DFT results

crystal  symmetry  method  calculated band gap [eV]
intermetallic AcIr2In2  No. 139  r2SCAN+rVV10  0.00
Sr3In2P4  Pnnm  DD-r2SCANH with spin-orbit coupling  1.52